First-principles data

Task: estimate the r2SCAN result for TaGe2 (space group P6222).
Answer: density of states within about 0.2 eV of the Fermi level 0.347 states/eV per atom

Task: estimate the PBEsol result for TaCu (space group Pm-3m, No. 221).
Answer: density of states within about 0.2 eV of the Fermi level 0.484 states/eV per atom, mean Fermi velocity 3.535 10⁵ m/s, shear modulus (Hill average) 39.19 GPa, Young's modulus (Hill average) 110.5 GPa, elastic constant C11 224.7 GPa and elastic constant C12 195.8 GPa

Q: What does HSE06 give for Ti6AgAu (space group Pm-3, No. 200)?
A: The density of states within about 0.2 eV of the Fermi level is 0.522 states/eV per atom.

Q: What does AM05+SOC give for WRu (space group Pm-3m, No. 221)?
A: The density of states within about 0.2 eV of the Fermi level is 1.908 states/eV per atom, the largest spin moment on one atom is 0.345 μB and the largest orbital moment on one atom, in size is 0.021 μB.